DFT results

Compound & Symmetry & Method & Enthalpy of formation [eV per atom] \\
\hline
orthorhombic Co$_{2}$Rh$_{3}$ & Immm, orthorhombic & r2SCAN meta-GGA & 0.04 \\